{"compound": "tetragonal Nd2ThO4Te", "space_group": "P4/mmm", "method": "HSE06", "cell volume per atom [Å³ per atom]": 18.6}
{"compound": "triclinic InGa6TcSi8O28", "space_group": "P1", "method": "r2SCAN", "cell volume per atom [Å³ per atom]": 11.0}
{"compound": "cubic GeB3O6", "space_group": "Pa-3", "method": "r2SCAN", "cell volume per atom [Å³ per atom]": 13.4}
{"compound": "orthorhombic SiSe", "space_group": "Cmc21", "method": "vdW-DF-cx", "cell volume per atom [Å³ per atom]": 23.7}
{"compound": "monoclinic OsSi2", "space_group": "C2/m", "method": "r2SCAN", "cell volume per atom [Å³ per atom]": 14.1}
{"compound": "LiNiIrSi", "space_group": "F-43m", "method": "r2SCAN", "cell volume per atom [Å³ per atom]": 11.2}
{"compound": "triclinic CsGa4O(OH)3F8", "space_group": "P1", "method": "r2SCAN", "cell volume per atom [Å³ per atom]": 11.4}
{"compound": "Rb8Zn11GeS16", "space_group": "C2", "method": "r2SCAN", "cell volume per atom [Å³ per atom]": 24.5}